Simulation summary

SnMg₅La₆ (space group Cmmm, no. 65) | DFT (r2SCAN) | resistivity–mean free path product along the worst axis 32.7 ×10⁻¹⁶ Ω m²